- BiZnO2Cl (space group P4mm): r2SCAN+rVV10 calculated band-gap energy 2.20 eV
- SrIrAs (space group P2_13): GGA-PBE calculated band-gap energy 0.00 eV
- MnPd2F6 (space group P-31m): HSE calculated band-gap energy 2.80 eV
- KAg3S2 (space group Fd-3m): DD-RSH-CAM with spin-orbit coupling calculated band-gap energy 2.93 eV
- HfTaV4 (space group F-43m): GGA-PBE calculated band-gap energy 0.00 eV
- Li2YScO4 (space group I-4m2): HSE calculated band-gap energy 5.87 eV
- Cs2FeF7 (space group I4/mmm): HSE calculated band-gap energy 0.00 eV
- HfSiO4 (space group I41/amd): r²SCAN calculated band-gap energy 5.96 eV [lab value: HfSiO4 (amorphous): band gap 6.0 eV]
- CaFe(CN)2 (space group R-3m): r²SCAN calculated band-gap energy 0.00 eV
- RbGeBr3 (space group Pna21): HSE calculated band-gap energy 2.52 eV [lab value: RbGeBr3 (perovskite): band gap 2.74 eV]
- Rb5TlO4 (space group P21/m): r²SCAN calculated band-gap energy 1.90 eV
- Hf7Zr2Se (space group P-6m2): r²SCAN calculated band-gap energy 0.00 eV
- CsNaSiF6 (space group F-43m): HSE calculated band-gap energy 9.34 eV
- CaSb2O4 (space group I4/mmm): HSE calculated band-gap energy 1.79 eV
- Al3BN4 (space group I-42m): GW (G0W0 from r2SCAN) calculated band-gap energy 4.98 eV
- Mg3BN3 (magnesium boron nitride) (space group P-6m2): r2SCANh calculated band-gap energy 2.53 eV
- YAs2P3 (space group P2_1/m): HSE calculated band-gap energy 0.50 eV
- KNaPd2H6 (space group Fm-3m): HSE calculated band-gap energy 0.00 eV
- NaSrAs (space group F-43m): HSE calculated band-gap energy 1.98 eV
- MgTi4MnBi2 (space group I4/mcm): r²SCAN calculated band-gap energy 0.00 eV
- Li4NbSe2Cl3 (space group P-6m2): HSE06+D3 calculated band-gap energy 1.82 eV
- RaBaHf2O6 (space group P6_3/mmc): r²SCAN calculated band-gap energy 3.79 eV
- K2PdBr3F3 (space group R3m): DD-r2SCANH with spin-orbit coupling calculated band-gap energy 3.58 eV
- B1 aluminum nitride: HSE calculated band-gap energy 6.14 eV [lab value: AlN (phase not stated): band gap 6.2 eV (298 K, second group's measurement, ±0.1 eV, optical absorption)]